| formula | space group | system | method | E_form [eV] |
|---|---|---|---|---|
| Ga8Se5S3 | No. 156 | neutral selenium vacancy (site 5 of 5), 48-site supercell, all Δμ = 0 relative to the elemental phases | PBE+D3(BJ) | 2.60 |